Simulation summary

Task: estimate the r2SCAN result for a (001)-oriented surface of LaAgOSe [P4/nmm].
Answer: surface energy 0.88 J/m^2

Task: estimate the r2SCAN result for the (011) surface of Nb12InSn3 [Pmmm].
Answer: surface energy 2.00 J/m^2

Task: estimate the r2SCAN result for a (210)-oriented surface of Sr$_{2}$GaN [Pnma].
Answer: surface energy 0.64 J/m^2

Task: estimate the r2SCAN result for the (11-20) surface of ZrMn2 [P63/mmc].
Answer: surface energy 1.98 J/m^2

Q: What does r2SCAN give for a (201)-oriented surface of Ba$_{2}$MnRuO$_{6}$ [C2/m]?
A: The surface energy is 0.88 J/m^2.

Task: estimate the r2SCAN result for the (01-18) surface of Ta6Zn7 [R-3m].
Answer: surface energy 2.47 J/m^2

Task: estimate the r2SCAN result for a (0001)-oriented surface of LaNi$_{6}$Si$_{4}$ [P-6m2] (spin-unpolarized).
Answer: surface energy 1.66 J/m^2

Q: What does r2SCAN give for the (310) surface of Zr4NbTe4 [I4/m]?
A: The surface energy is 0.59 J/m^2.

Q: What does r2SCAN give for the (010) surface of Lu12Y11AgO24(O2)12 [Cm]?
A: The surface energy is 1.47 J/m^2.

Task: estimate the r2SCAN+rVV10 result for a (100)-oriented surface of Na$_{3}$Mg$_{2}$F$_{7}$ [I4/mmm].
Answer: surface energy 0.59 J/m^2

Q: What does r2SCAN give for the (100) surface of ZnGaAlSe4 [I-4]?
A: The surface energy is 0.57 J/m^2.

Q: What does r2SCAN give for a (010)-oriented surface of Mg$_{7}$NiTa$_{16}$O$_{48}$ [Fmmm]?
A: The surface energy is 1.26 J/m^2.

Q: What does r2SCAN+rVV10 give for a (110)-oriented surface of chalcopyrite AgAlSe$_{2}$?
A: The surface energy is 0.54 J/m^2.

Q: What does r2SCAN give for a (111)-oriented surface of TiZn$_{2}$Al [P4/mmm]?
A: The surface energy is 1.84 J/m^2.

Q: What does r2SCAN+rVV10 give for a (31-2)-oriented surface of Zr$_{2}$CuGa$_{3}$ [Cm]?
A: The surface energy is 1.91 J/m^2.

Q: What does PBEsol give for a (0001)-oriented surface of Sc$_{8}$Ti$_{9}$WB$_{36}$ [R-3m]?
A: The surface energy is 3.67 J/m^2.

Q: What does r2SCAN give for a (101)-oriented surface of Li$_{2}$BaSiSe$_{4}$ [I-42m]?
A: The surface energy is 0.51 J/m^2.

Q: What does r2SCAN give for a (100)-oriented surface of Mg$_{15}$NiS$_{16}$ [Im-3m]?
A: The surface energy is 0.51 J/m^2.

Q: What does r2SCAN+rVV10 give for the (110) surface of Tl2MnCl4 [I4/mmm]?
A: The surface energy is 0.31 J/m^2.

Task: estimate the r2SCAN result for the (111) surface of Li2AuSn [F-43m].
Answer: surface energy 0.61 J/m^2

Task: estimate the r2SCAN+rVV10 result for a (10-10)-oriented surface of Cd$_{3}$In$_{2}$Se$_{6}$ [R3].
Answer: surface energy 0.53 J/m^2

Task: estimate the r2SCAN+rVV10 result for a (100)-oriented surface of Sr$_{2}$Bi$_{2}$Se$_{5}$ [Pnma].
Answer: surface energy 0.41 J/m^2

Task: estimate the r2SCAN result for a (111)-oriented surface of NbReSi [Pnma].
Answer: surface energy 2.35 J/m^2

Task: estimate the r2SCAN result for a (001)-oriented surface of Hf$_{2}$Rh$_{3}$Cd [P4/mmm].
Answer: surface energy 1.41 J/m^2

Task: estimate the r2SCAN result for a (102)-oriented surface of ScPd$_{7}$Si$_{2}$ [I4/mmm].
Answer: surface energy 1.61 J/m^2

Task: estimate the r2SCAN result for a (013)-oriented surface of Lu$_{7}$Ru$_{2}$S$_{2}$ [Imm2].
Answer: surface energy 0.99 J/m^2

Task: estimate the r2SCAN result for a (001)-oriented surface of Mn$_{4}$Fe$_{3}$Al [Immm].
Answer: surface energy 2.25 J/m^2

Q: What does r2SCAN+rVV10 give for a (110)-oriented surface of Cu$_{2}$InTe$_{3}$ [Cc]?
A: The surface energy is 0.50 J/m^2.

Q: What does r2SCAN give for a (102)-oriented surface of Mn$_{4}$Ni$_{15}$Ga [P4/mmm]?
A: The surface energy is 2.58 J/m^2.

Q: What does r2SCAN give for the (10-11) surface of La3Au4 [R-3]?
A: The surface energy is 0.99 J/m^2.

Q: What does r2SCAN give for the (0001) surface of Ca2Pt3O8 [R-3m]?
A: The surface energy is 0.95 J/m^2.

Q: What does r2SCAN+rVV10 give for a (0001)-oriented surface of Sb$_{3}$Se$_{4}$ [R-3m]?
A: The surface energy is 0.16 J/m^2.